Calculations on Bi2AgPd9 (space group P4/mmm) (under an applied pressure of 8 GPa) with r²SCAN yield a relative change in volume ΔV/V0 of -4.657 %.

Calculations on Sn2Zr2S5Se3 (space group P3m1) (under an applied pressure of 2 GPa) with HSE06+D3 yield a relative change in volume ΔV/V0 of -6.985 %.

Calculations on Zr3Ca4O10 (space group I4/mmm) (under an applied pressure of 4 GPa) with HSE yield a relative change in volume ΔV/V0 of -2.458 %.

Calculations on Cs3O4F (space group I4/mmm) (under an applied pressure of 8 GPa) with r²SCAN yield a relative change in volume ΔV/V0 of -19.30 %.

Calculations on NbS2 (niobium disulfide) (space group P-6m2) (under an applied pressure of 2 GPa) with r2SCAN+D3(BJ) yield a relative change in volume ΔV/V0 of -4.416 %.

Calculations on Sc5PSe4 (space group I4/m) (under an applied pressure of 2 GPa) with r²SCAN yield a relative change in volume ΔV/V0 of -2.218 %.

With r2SCAN+rVV10, we obtain for Hf4ZrSe8Te2 (space group P3m1) (at 4 GPa) a relative change in volume ΔV/V0 of -8.973 %.

With r²SCAN, we obtain for CuRu2Hf (space group P4/mmm) (under an applied pressure of 12 GPa) a relative change in volume ΔV/V0 of -4.773 %.

Calculations on ordered Ge1.5Si1.5C2 (space group R3m) (under an applied pressure of 2 GPa) with r2SCAN+rVV10 yield a relative change in volume ΔV/V0 of -2.740 %.

Calculations on CoFe6 (space group R-3m) (under an applied pressure of 4.5 GPa) with GGA-PBEsol yield a relative change in volume ΔV/V0 of -2.047 %.

Calculations on Sc3InAlN5 (space group R3m) (at 2 GPa) with r²SCAN yield a relative change in volume ΔV/V0 of -0.902 %.

With r²SCAN, we obtain for MoAlO2 (space group R-3m) (at 12 GPa) a relative change in volume ΔV/V0 of -4.936 %.

With r²SCAN, we obtain for Ru2Co3Si10 (space group R-3m) (at 10 GPa) a relative change in volume ΔV/V0 of -4.550 %.

Calculations on Sc2InGa2N5 (space group R3m) (at 3 GPa) with r²SCAN yield a relative change in volume ΔV/V0 of -1.346 %.

Calculations on ReMoTe4 (space group P-6m2) (under an applied pressure of 4 GPa) with r2SCAN+rVV10 yield a relative change in volume ΔV/V0 of -8.441 %.

Calculations on MoCl6 (space group P-31m) (under an applied pressure of 1 GPa) with HSE06+D3 yield a relative change in volume ΔV/V0 of -9.641 %.

With r2SCAN+D3(BJ), we obtain for Al3B5N8 (space group P-6m2) (under an applied pressure of 6 GPa) a relative change in volume ΔV/V0 of -13.82 %.

Calculations on Ti3ZrBi2P2 (space group P-6m2) (at 10 GPa) with r²SCAN yield a relative change in volume ΔV/V0 of -7.374 %.

With r²SCAN, we obtain for GaAu4Ca2Ge3 (space group P-4m2) (under an applied pressure of 2 GPa) a relative change in volume ΔV/V0 of -2.195 %.

With HSE, we obtain for BiSrCs (space group P4/nmm) (under an applied pressure of 1 GPa) a relative change in volume ΔV/V0 of -5.915 %.

With r²SCAN, we obtain for Mg3AuRh4 (space group I4_1/amd) (under an applied pressure of 5 GPa) a relative change in volume ΔV/V0 of -3.060 %.

Calculations on In4NSb3 (space group R3m) (under an applied pressure of 4.5 GPa) with r²SCAN yield a relative change in volume ΔV/V0 of -7.608 %.

With GGA-PBEsol, we obtain for Sn5SSe3Te (space group R3m) (under an applied pressure of 4 GPa) a relative change in volume ΔV/V0 of -6.205 %.

Calculations on Hf2SnS4Se2 (space group P3m1) (at 2 GPa) with HSE06+D3 yield a relative change in volume ΔV/V0 of -6.869 %.

With r2SCAN+D3(BJ), we obtain for C9H9ClO3 (space group P21) (at 0.5 GPa) a relative change in volume ΔV/V0 of -3.848 %.

Calculations on BeMnS2 (space group I-42d) (at 1.5 GPa) with r²SCAN yield a relative change in volume ΔV/V0 of -1.852 %.

Calculations on SnLa3N2 (space group I4/mmm) (under an applied pressure of 2 GPa) with r²SCAN yield a relative change in volume ΔV/V0 of -2.289 %.

Calculations on GePBr (space group P63mc) (at 2 GPa) with r2SCAN+D3(BJ) yield a relative change in volume ΔV/V0 of -5.557 %.

Calculations on Ga2Pt2ScIn (space group P-3m1) (under an applied pressure of 2.5 GPa) with r²SCAN yield a relative change in volume ΔV/V0 of -2.119 %.

Calculations on GaZnAg6 (space group P-6m2) (under an applied pressure of 3 GPa) with r²SCAN yield a relative change in volume ΔV/V0 of -2.708 %.

Calculations on InCuSc2O5 (space group P3m1) (under an applied pressure of 6 GPa) with r²SCAN yield a relative change in volume ΔV/V0 of -7.424 %.

Calculations on GaIr3La2Si4 (space group P-4m2) (under an applied pressure of 1.5 GPa) with r²SCAN yield a relative change in volume ΔV/V0 of -0.955 %.